{"compound": "Sr2CaPd4In3", "space_group": "C222", "system": "K substituting for Sr, 1 in 6", "method": "r²SCAN", "DOS near EF (about ±0.4 eV) [states/eV per atom]": 0.503}
{"compound": "CoNiAg14", "space_group": "Cmmm, orthorhombic", "method": "r²SCAN", "DOS near EF (about ±0.4 eV) [states/eV per atom]": 0.351, "near-EF spin polarization [%]": -1.43, "largest atomic spin magnetic moment [μB]": 1.984}